When Bi2Se2S (Pnma, No. 62) is calculated with r²SCAN+rVV10, the elastic constant (C11) is 41.7 GPa, the elastic constant (C12) is 23.8 GPa, the elastic constant (C13) is 20.6 GPa, the elastic constant (C22) is 82.6 GPa, the elastic constant (C23) is 30.1 GPa and the elastic constant (C33) is 66.8 GPa.